DFT-r2SCAN gives Ca2Hf3O8 [C2/m] a formation energy of -3.63 eV atom⁻¹. DFT-r2SCAN predicts that Mn3Cu3Ga2 [R3m, #160] has a formation energy of -0.13 eV atom⁻¹. r2SCAN+rVV10 predicts that YTaGeH [P4/nmm, #129] has a formation energy of -0.76 eV atom⁻¹. r2SCAN+rVV10 gives Zn3In2Se6 [R3, #146] a formation energy of -0.75 eV atom⁻¹. DFT-r2SCAN gives Nb2PdBe3 [P6_3/mmc, #194] a formation energy of -0.27 eV atom⁻¹. DFT-r2SCAN predicts that Sc2Ti3Ge4 [P2_1/c, #14] has a formation energy of -0.86 eV atom⁻¹. DFT-r2SCAN gives Be35PdO36 [Cm, #8] a formation energy of -2.84 eV atom⁻¹. r2SCAN+rVV10 gives KRe2O4F7 [P2/c, #13] a formation energy of -2.36 eV atom⁻¹.